First-principles data

Q: What does r²SCAN, with a whole hole give for LaCoC in P42/mmc (element: Co, hole: whole)?
A: The X-ray absorption cross section at the first maximum of the cobalt K edge in the full-core-hole approximation is 0.0135 Mb.